First-principles data

Compound & Space group & System & Theory & Remark & Magnetization M [μB/atom] \\
\hline
SrCaNi4F12 & C2/m & - & DD-RSH-CAM & - & 0.44 \\
triclinic BaVSn2F8 (barium vanadium tin fluoride) & No. 2 & (110) surface plane, slab thickness = 10.4 Å & vdW-DF2 & doubtful: the k-mesh, or the interpolation on it, may be too coarse & 0.21 \\
Y2RuFe3 & P63/mmc & - & PBEsol & - & 0.78 \\
monoclinic Ru-Ir-Rh-Co compound Ru2IrRhCo & No. 15 & - & r2SCAN & - & 0.33 \\
K2CuVS4 & Fddd & (100) surface, 5.3 Å film & HSEsol & - & 0.12 \\
rhombohedral Cr2AlC (chromium aluminum carbide) & No. 166 & (11-20) surface plane, slab thickness = 7.0 Å & LDA & - & 0.75 \\
monoclinic Co2Ge3O8 (100) & No. 12 & slab thickness = 14.3 Å & HSE06 & - & 0.46 \\
TiCoNiCu & P4mm & - & PBEsol+SOC & - & 0.04 \\